| compound | case | method | result |
|---|---|---|---|
| chlorinated rutile TiO2(110), with 2.6 terminal Cl and 2.6 bridging Cl per nm² | recoil ejection of TiCl from the surface, 1.15 nm² cell, 0 K, one simulation of a 23.34 eV kick along the outward normal to the whole TiCl unit, which is anchored by 5 Ti-O bonds and whose Ti sits 2.21 Å below the top atom | r2SCAN molecular dynamics | TiCl displacement along the outward normal at t = 71.56 fs 3.54 angstrom; TiCl displacement along the outward normal at t = 88.51 fs 4.00 angstrom; TiCl displacement along the outward normal at t = 110.74 fs 4.54 angstrom; TiCl displacement along the outward normal at t = 132.77 fs 5.02 angstrom; TiCl displacement along the outward normal at t = 159.53 fs 5.55 angstrom |
| initially bare TiN(100), with N replaced by 3 Cl at 2.8 per nm² | recoil ejection of TiCl from the surface, 10.74 eV recoil along the outward surface normal applied to TiCl as a unit, bridging ligands included, 1 Ti-N, 3 Ti-Cl and 1 Cl-Ti surface bonds, Ti 0.48 Å beneath the topmost atom, 0.71 nm² supercell, T = 0 K, single MD trajectory | r2SCAN molecular dynamics | TiCl displacement along the outward normal at t = 89.75 fs 3.51 angstrom; TiCl displacement along the outward normal at t = 110.06 fs 4.03 angstrom; TiCl displacement along the outward normal at t = 132.97 fs 4.52 angstrom; TiCl displacement along the outward normal at t = 159.8 fs 5.01 angstrom |